formula	space group	functional	remark	mixing enthalpy with respect to P4/mmm Ba2ZrSnO6 and P4/mmm Sr2ZrSnO6 [meV per atom]
BaSrZrSnO6	Pmmm	DFT (PBE)	doubtful: it includes the strain energy of another functional's geometry	1.200